Calculated properties

Q: What does DFT (r2SCAN) give for YHf4S8 (R-3m, no. 166)?
A: The mean atoms-in-molecules (AIM) basin volume for Y is 14.6 Å³, the mean atoms-in-molecules (AIM) basin volume for Hf is 12.6 Å³ and the mean atoms-in-molecules (AIM) basin volume for S is 27.8 Å³.

Task: estimate the r2SCAN+rVV10 result for Cs2KCd2Cl7 (I4/mmm, no. 139).
Answer: formation energy per atom -1.9 eV/atom

Q: What does DFT (r2SCAN) give for DyNiIn (P-62m, no. 189)?
A: The Re ε_r at 633 nm wavelength is 2.3 and the imaginary permittivity ε″ at 633 nm is 19.

Task: estimate the DFT (r2SCAN) result for Sr2ScTiO6 (C2/m, no. 12).
Answer: average net Bader charge per Sr atom 1.63 e, average net Bader charge per Sc atom 2.07 e, average net Bader charge per Ti atom 2.35 e and average net Bader charge per O atom -1.28 e

Q: What does r2SCAN+rVV10 shifted to the HSE06 gap give for C14H16CoO9 (P-1, no. 2)?
A: The long-wavelength refractive index is 1.72, the electronic dielectric constant is 2.95, the refractive index at 589 nm is 1.75, the double refraction at long wavelengths is 0.373, the birefringence at 589 nm is 0.410 and the Abbe value is 33.

Q: What does r2SCAN+rVV10 shifted to the HSE06 gap give for gamma-selenium dioxide (Pmc21, no. 26)?
A: The direct absorption edge (α = 1 μm⁻¹) is 5.45 eV, the theoretical absorption onset relative to the band gap is 0.33 eV, the direct absorption edge (α = 10 μm⁻¹) is 5.54 eV, the optical absorption coefficient for vertical transitions at a wavelength of 589 nm is 0.00 per μm and the ideal solar cell efficiency for a 0.5 μm thick absorber with direct absorption only is 0.0 %.

Task: estimate the r2SCAN+rVV10 result for ordered Sr3Sb1.5P0.5 (P21/c, no. 14).
Answer: formation energy per atom -1.2 eV/atom

Task: estimate the r2SCAN+rVV10 result for C15H9BF2O3 (P-1).
Answer: compression modulus 13 GPa

Task: estimate the DFT (r2SCAN) result for La2RhIrP2O2 (P-4m2, no. 115).
Answer: bare conduction-electron plasma energy E_p 3.28 eV, smallest principal value of unscreened ħω_p 0.24 eV, energy of the lowest plasmon mode 15.49 eV, α_s (opaque sample) 63 %, light transmittance τ_v of a 10 nm layer 45 % and hyperbolic bandwidth 0.57 eV

Q: What does DFT (r2SCAN) give for Pd2PtTe4 (C2/m, no. 12)?
A: The bulk resistivity times mean free path along the axis where the product is largest is 21.5 ×10⁻¹⁶ Ω m².

Task: estimate the DFT (r2SCAN) result for ScZrFe4 (F-43m, no. 216).
Answer: imaginary part of the interband dielectric function at 0.5 eV 37, imaginary part of the interband dielectric function at 0.75 eV 48, imaginary part of the interband dielectric function at 1 eV 57, imaginary part of the interband dielectric function at 1.25 eV 31, imaginary part of the interband dielectric function at 1.5 eV 30 and imaginary part of the interband dielectric function at 2 eV 28

Q: What does DFT (r2SCAN) give for Y3Ag3Ge2Si (P-62m, no. 189)?
A: The compression modulus is 92 GPa.

Q: What does DFT (r2SCAN) give for CaMnRhP2 (I-4m2, no. 119)?
A: The volume scaling exponent of the magnetic moment is 0.81 and the B is 107 GPa.

Q: What does r2SCAN+rVV10 shifted to the HSE06 gap give for C4H4N4O2 (Pccn, no. 56)?
A: The theoretical absorption onset relative to the band gap is 0.19 eV, the direct absorption edge (α = 10 μm⁻¹) is 3.48 eV, the optical absorption coefficient for vertical transitions at a wavelength of 589 nm is 0.00 per μm and the ideal solar cell efficiency for a 0.5 μm thick absorber with direct absorption only is 1.3 %.

Q: What does r2SCAN+rVV10 give for Ba4SiSb4 (P42/nmc, no. 137)?
A: The formation energy per atom is -1.1 eV/atom.

Q: What does DFT (r2SCAN) give for Pt2AgB (R-3m, no. 166)?
A: The average net Bader charge per Pt atom is -0.29 e, the average net Bader charge per Ag atom is 0.14 e and the average net Bader charge per B atom is 0.45 e.

Q: What does DFT (r2SCAN) give for Y6O (Pnma)?
A: The Y 4d contribution to N(E_F) in states per eV per Y atom is 0.76 and the O 2p contribution to N(E_F) in states per eV per O atom is 0.039.

Task: estimate the r2SCAN+rVV10 result for C14H12BrNO2 (Pc, no. 7).
Answer: V_zz(N) -7.35 ×10²¹ V/m², N quadrupolar asymmetry parameter η_Q 0.08, size of the N NMR quadrupolar coupling C_Q 3.63 MHz, highest-frequency N NQR line 2.80 MHz, V_zz(Br) 73.4 ×10²¹ V/m² and Br quadrupolar asymmetry parameter η_Q 0.09

Q: What does r2SCAN+rVV10 give for Ba2PdBi6 (P-3m1, no. 164)?
A: The number of electrons in occupied 6p states per Bi atom is 3.5 and the barycentre of the filled part of the Bi 6p band referenced to the Fermi energy is -2.58 eV.

Task: estimate the DFT (r2SCAN) result for ScAg6Zn5 (Cmmm, no. 65).
Answer: plasma frequency 5.03 eV, RMS Fermi velocity 7.05 ×10⁵ m/s, ρλ 14.6 ×10⁻¹⁶ Ω m², minimum unscreened plasma frequency 4.48 eV, Drude plasma energy (maximum over directions) 5.79 eV and resistivity scaling figure of merit ρλ for the best axis 11.9 ×10⁻¹⁶ Ω m²

Q: What does DFT (r2SCAN) give for Rh2ZrSn (I4/mmm, no. 139)?
A: The Rh 4d contribution to N(E_F) in states per eV per Rh atom is 0.38, the Zr 4d contribution to N(E_F) in states per eV per Zr atom is 0.29, the Sn 5s contribution to N(E_F) in states per eV per Sn atom is 0.005 and the Sn 5p contribution to N(E_F) in states per eV per Sn atom is 0.22.

Q: What does DFT (r2SCAN) give for TiTaB4 (I-4m2, no. 119)?
A: The number of electrons in occupied 3d states per Ti atom is 2.9, the barycentre of the filled part of the Ti 3d band referenced to the Fermi energy is -3.76 eV, the number of electrons in occupied 5d states per Ta atom is 3.9, the barycentre of the filled part of the Ta 5d band referenced to the Fermi energy is -5.07 eV, the number of electrons in occupied 2p states per B atom is 2.5 and the barycentre of the filled part of the B 2p band referenced to the Fermi energy is -6.14 eV.

Task: estimate the r2SCAN+U+rVV10 result for AgCuF5 (C2/m, no. 12).
Answer: average volume per atom 14 Å3/atom

Q: What does DFT (r2SCAN) give for ScTi2SnN (P4/mmm, no. 123)?
A: The average volume per atom is 16 Å3/atom.